{"formula": "diamond cubic silicon", "sg": "#227", "case": "hafnium at an interstitial site, charge +1, spin 3/2, about Td symmetry, nucleus: Si with 4 Si at 2.32 to 2.46 Å and 1 Hf at 2.52 Å, 2.52 Å from the atom with the most spin, mean of 4 alike", "xc": "DD-PBE0 on HSE06 geometries", "spin density integrated over the atom's Voronoi cell [electrons]": 0.078}